DFT results

Within the study of adsorption in HSE06 (starting from r2SCAN+rVV10's structures), a (112)-oriented surface of Al1 In1 Sb2 [P-4m2] is found to have an adsorption energy E_ads of O at the HSE06 level of 0.08 eV, an adsorption energy E_ads of S at the HSE06 level of -0.35 eV and an E_ads(O) − E_ads(S) (HSE06) of 0.43 eV.